Simulation summary

formula	symmetry	case	theory	volume [Å3/atom]
Ba2In6BiSb	Amm2	-	HISS	32.5
LaZn$_{4}$Ag$_{2}$	I4/mmm, no. 139	-	DFT (PBEsol)	17.5
HfZrS$_{3}$Te	Cm, no. 8	(100) plane strained biaxially by +1.5%	vdW-DF2	28.4
SrLa$_{2}$HfO$_{6}$	R$\bar{3}$, no. 148	-	WC	15.7